Computed values

With B3LYP-D4/C-PCM with 12 explicit outer waters, we obtain for the aqueous [Ce(C₂H₇O₇P₂)(H₂O)₇]³⁺ ion (tricapped trigonal prismatic, singlet, ligand bound by 2 phosphoryl O, protonated at alcohol O and phosphoryl O ×3; ligand, in any protonation state: 1-hydroxyethane-1,1-diphosphonate) an average Ce–O(phosphoryl) bond length of 2.266 Å, a mean bond length ⟨Ce–Ow⟩ of 2.509 Å, a number of hydrogen bonds donated to outer-sphere water molecules of 13 and a no. of H-bonds accepted from outer H₂O of 2.